Within PBEsol, KTaO3 perovskite ((110) film at 0% biaxial strain, space group Pm-3m, pseudocubic axes a ≤ b) (remark: not checked against measurements) is found to have a lattice constant a of 3.987 Å, a lattice constant b of 3.987 Å, a lattice constant c of 3.987 Å, a volume per formula unit of 63.36 Å³ and a mean bond angle at the anions that join octahedra of 180.0 degrees.

polar orthorhombic (Pca21) Hf0.5Zr0.5O2 with Si on 3.12% of the cation sites and Ce on 3.12% of the cation sites (stress-free, one quasi-random Hf15Zr15SiCeO64 cell) was studied in PBEsol (remark: not checked against measurements), where its lattice constant a equals 5.243 Å, its lattice constant b equals 5.031 Å and its lattice constant c equals 5.067 Å.

Within LDA, zinc blende Al0.67Sc0.33N with Zn on 2.08% of the cation sites and O on 2.08% of the anion sites (stress-free, one quasi-random Al31Sc16ZnN47O cell) (remark: not checked against measurements) is found to have a lattice constant a of 4.498 Å.

Within r2SCAN, cubic rocksalt (B1) ZnO doped with tin on 4.17% of the cation sites, charge-balanced by vacancies on 4.17% of the cation sites (cell and ions relaxed to zero stress, single Zn44Sn2O48 SQS cell) (remark: not checked against measurements) is found to have a lattice constant a of 4.281 Å.

Al0.67Sc0.33N in the flat-layer P6_3/mmc-type hexagonal structure (planarity imposed), with Ca on 8.33% and Si on 8.33% of cation sites (cell and ions relaxed to zero stress, single Al24Sc16Si4Ca4N48 SQS cell) was studied in PBEsol (remark: not checked against measurements), where its lattice constant a equals 3.505 Å and its lattice constant c equals 4.284 Å.